DFT results

According to r²SCAN+rVV10, Pbca-ZrO2 (antipolar orthorhombic polymorph) (clamped to the polar phase's (011) plane at -3% biaxial strain, in its own lowest orientation) has a mean Bader charge of Zr of 2.69 e and a mean Bader charge of O of -1.34 e.